Computed values

Task: estimate the DFT (PBEsol) result for MoAg2LiO3F3 (R3, #146) (remark: doubtful).
Answer: orientationally averaged effective hole mass (harmonic average) 5.088 m₀

Q: What does LMBJ give for MgCdSeTe (Pmn21, #31)?
A: The orientationally averaged effective hole mass (harmonic average) is 0.593 m₀.

Task: estimate the MS1 result for zirconium dioxide (P42/nmc, #137) (sheared by +2.25% between the [001] and [110] axes) (remark: doubtful).
Answer: orientationally averaged effective hole mass (harmonic average) 1.520 m₀

Task: estimate the PBEsol+SOC result for Ba2LaSbO6 (Fm-3m) (on the lattice of Ba2DySbO6).
Answer: orientationally averaged effective hole mass (harmonic average) 1.157 m₀

Q: What does DFT (PBEsol) give for half-Heusler CoVGe (remark: doubtful)?
A: The orientationally averaged effective hole mass (harmonic average) is 1.433 m₀.

Q: What does AK13 give for NbBiSn2O6 (R3, #146)?
A: The orientationally averaged effective hole mass (harmonic average) is 0.763 m₀.

Q: What does DFT (PBEsol) give for ThNa2Sb2 (P-3m1, #164) (sheared by +0.75% between the [1-100] and [11-20] axes) (remark: doubtful)?
A: The orientationally averaged effective hole mass (harmonic average) is 0.373 m₀.

Q: What does HSEsol give for C10H14N4NiO10 (P-1, #2) (pressure: 2 GPa) (remark: doubtful)?
A: The orientationally averaged effective hole mass (harmonic average) is 4.133 m₀.

Task: estimate the rVV10 result for C26H26S2 (P-1, #2) (pressure: 1 GPa) (remark: doubtful: two programs disagree under rVV10).
Answer: orientationally averaged effective hole mass (harmonic average) 1.597 m₀

Task: estimate the PBEsol+D3(BJ) result for C10H6Te2 (P-1, #2) (pressure: 0.5 GPa).
Answer: orientationally averaged effective hole mass (harmonic average) 1.843 m₀

Task: estimate the r2SCAN+D3(BJ) result for C20H14S2 (P21/c) (at 1 GPa).
Answer: orientationally averaged effective hole mass (harmonic average) 1.843 m₀

Q: What does DFT (PBEsol) give for alpha-lithium nitride (under biaxial strain of -2.4% in the (0001) plane)?
A: The orientationally averaged effective hole mass (harmonic average) is 1.347 m₀, the E_strain is 7.629 meV atom⁻¹ and the avg. in-plane stress (+ = tension) is -4.380 GPa.